Within r2SCAN meta-GGA, an O atom (bonded to 2 In and 1 Ga; 1.71 Å from the defect) at interstitial H (charge -1; as a hydroxyl; nearest metals In at 2.5 Å, In at 2.6 Å, Ga at 2.6 Å, In at 2.6 Å and In at 2.8 Å) in amorphous In-Ga-Zn oxide (In:Ga:Zn = 3:2:1) (remark: not checked against measurements; a learned potential made the glass; it may ionize in a larger cell; metals trap two of the electrons, and in HSE06 such forms are almost never as stable as charge +1; without the cell's charged background, about 0.2 eV higher per unit of positive charge; with the core hole its sign may differ) is found to have an initial-state ΔBE(O 1s) vs. the O mean in the defect-free film of 0.09 eV and a ΔEB(O 1s, initial state) with respect to the same site in the defect-free cell of 0.11 eV.